O vacancy near the interface of amorphous SiO2 on rutile SnO2(101), 1.9 Å into the rutile SnO2 from interface 1, total charge 0, reaction: the O vacancy + H2 → 2 H on its cations by HISS + transition-state theory with a kT/h prefactor (remark: one path at one site in one model; the H2 is bound to the site; not checked against measurements) => log10 k_−1 (k_−1 in s⁻¹, reverse step, ZPE-corrected) at 125 °C -8.9, log10 k_−1 (k_−1 in s⁻¹, reverse step, ZPE-corrected) at 400 °C 0.3
near-interface oxygen vacancy in a-HfO2/a-SiO2, 1.3 Å into the amorphous HfO2 from interface 2, total charge 0, reaction: the O vacancy + H2 → 2 H on its cations by HSE06 + transition-state theory with a kT/h prefactor (remark: one path at one site in one model; not checked against measurements) => log10 k_−1 (k_−1 in s⁻¹, reverse step, ZPE-corrected) at 125 °C -16.8, log10 k_−1 (k_−1 in s⁻¹, reverse step, ZPE-corrected) at 400 °C -4.4
near-interface oxygen vacancy in a-La2O3/a-HfO2, 0.5 Å into the amorphous HfO2 from interface 1, total charge 0, reaction: the O vacancy + H2 → 2 H on its cations by r2SCAN+rVV10 + transition-state theory with a kT/h prefactor (remark: one path at one site in one model; may include a change elsewhere in the stack; a lower spin state wasn't relaxed; not checked against measurements) => log10 k_−1 (k_−1 in s⁻¹, reverse step, ZPE-corrected) at 125 °C -29.7, log10 k_−1 (k_−1 in s⁻¹, reverse step, ZPE-corrected) at 400 °C -12.1
dangling bond on a Ge atom bound to three Si atoms in the vicinity of the unstrained Si0.75Ge0.25(001)–SiO2 interface, 0.5 Å into the Si0.75Ge0.25 from interface 2, total charge +1, reaction: Ge-H → bare Ge + H in a nearby bond by r2SCAN + transition-state theory with a kT/h prefactor (remark: one path at one site in one model; the products have a lower arrangement; the same calculation in HSE06 missed its lab check) => log10 k_−1 (k_−1 in s⁻¹, reverse step, ZPE-corrected) at 125 °C 7.1, log10 k_−1 (k_−1 in s⁻¹, reverse step, ZPE-corrected) at 400 °C 9.7
a regular Si-O bond near the interface of SiO2 on the polar faces of Al0.25Ga0.75N, 1.4 Å into the amorphous SiO2 from interface 2, the N face, (000-1), of Al0.25Ga0.75N against SiO2, total charge 0, reaction: Si-O + H2 → Si-H + H-O by HSE06 + transition-state theory with a kT/h prefactor (remark: one path at one site in one model; the bonds that change differ from those named; the products have a lower arrangement; not checked against measurements) => log10 k_−1 (k_−1 in s⁻¹, reverse step, ZPE-corrected) at 125 °C -1.5, log10 k_−1 (k_−1 in s⁻¹, reverse step, ZPE-corrected) at 400 °C 4.6
threefold-coordinated Si atom bonded to one Ge, one O and one Si near the interface of SiO2 with Si0.5Ge0.5(001) pseudomorphically strained to Si, 0.7 Å into the Si0.5Ge0.5 from interface 2, total charge 0, reaction: Si-H + HF → Si-F + H2 by r2SCAN+rVV10 + transition-state theory with a kT/h prefactor (remark: one path at one site in one model; the products have a lower arrangement; not checked against measurements) => log10 k_−1 (k_−1 in s⁻¹, reverse step, ZPE-corrected) at 125 °C -7.7, log10 k_−1 (k_−1 in s⁻¹, reverse step, ZPE-corrected) at 400 °C 0.9
V_O near an interface of the La-doped HfO2/SiO2/Si(001) stack, 4.8 Å into the amorphous HfO2 from interface 2, the first interface of SiO2 with HfO2, total charge 0, reaction: the O vacancy + H2 → 2 H on its cations by RPBE + transition-state theory with a kT/h prefactor (remark: one path at one site in one model; not checked against measurements) => log10 k_−1 (k_−1 in s⁻¹, reverse step, ZPE-corrected) at 125 °C -13.8, log10 k_−1 (k_−1 in s⁻¹, reverse step, ZPE-corrected) at 400 °C -2.6
O vacancy near the interface of amorphous Al2O3 on single-layer MoS2, 6.2 Å into the amorphous Al2O3 from interface 1, total charge 0, reaction: the O vacancy + H2 → 2 H on its cations by RPBE + transition-state theory with a kT/h prefactor (remark: one path at one site in one model; may include a change elsewhere in the stack; the H2 is bound to the site; more than one step, with one saddle converged; not checked against measurements) => log10 k_−1 (k_−1 in s⁻¹, reverse step, ZPE-corrected) at 125 °C -20.1, log10 k_−1 (k_−1 in s⁻¹, reverse step, ZPE-corrected) at 400 °C -6.4
an N vacancy near the interface of pseudomorphic Al0.25Ga0.75N on GaN(0001), 3.5 Å into the Al0.25Ga0.75N from interface 1, the Ga face, (0001), of GaN against Al0.25Ga0.75N, total charge +1, reaction: the N vacancy + H2 → 2 H on its cations by r2SCAN + transition-state theory with a kT/h prefactor (remark: one path at one site in one model; the H2 is bound to the site; not checked against measurements) => log10 k_−1 (k_−1 in s⁻¹, reverse step, ZPE-corrected) at 125 °C -9.7, log10 k_−1 (k_−1 in s⁻¹, reverse step, ZPE-corrected) at 400 °C -0.2
near-interface As dangling-bond trap with Al, Ga and In back bonds (one of each) for Al2O3 on As-terminated In0.5Ga0.5As(001), 1.1 Å into the In0.5Ga0.5As from interface 1, the upper As-terminated (001) face of In0.5Ga0.5As against Al2O3, total charge 0, reaction: among the atoms of As-H + HF, a step that breaks As-H, Al-O and F-H and forms As-As, O-Al, O-Al, Al-O, Al-O and H-H by HISS + transition-state theory with a kT/h prefactor (remark: one path at one site in one model; a more direct path may be much lower; an end point may not be fully relaxed; may include a change elsewhere in the stack; not checked against measurements) => log10 k_−1 (k_−1 in s⁻¹, reverse step, ZPE-corrected) at 125 °C -7.3, log10 k_−1 (k_−1 in s⁻¹, reverse step, ZPE-corrected) at 400 °C 1.2
O vacancy near the interface of amorphous SiO2 on single-layer MoS2, 4.5 Å into the amorphous SiO2 from interface 1, total charge 0, reaction: Si-Si + H2O → Si-OH + H-Si by HSE06+D3(BJ) + transition-state theory with a kT/h prefactor (remark: one path at one site in one model; may include a change elsewhere in the stack; the products have a lower arrangement; not checked against measurements) => log10 k_−1 (k_−1 in s⁻¹, reverse step, ZPE-corrected) at 125 °C -20.8, log10 k_−1 (k_−1 in s⁻¹, reverse step, ZPE-corrected) at 400 °C -6.8
a regular Hf-O bond near the interface of HfO2 on Ge(001), 1.8 Å into the amorphous HfO2 from interface 1, the upper (001) face of Ge against HfO2, total charge 0, reaction: among the atoms of Hf-O + H2O, a step that breaks Ge-Ge, O-Hf, O-Hf, Hf-O and O-H and forms Ge-O, Hf-O, Hf-O and O-H by RPBE + transition-state theory with a kT/h prefactor (remark: one path at one site in one model; a more direct path may be much lower; an end point may not be fully relaxed; r2SCAN's zero-point terms may not suit the hybrids; not checked against measurements) => log10 k_−1 (k_−1 in s⁻¹, reverse step, ZPE-corrected) at 125 °C -16.2, log10 k_−1 (k_−1 in s⁻¹, reverse step, ZPE-corrected) at 400 °C -4.1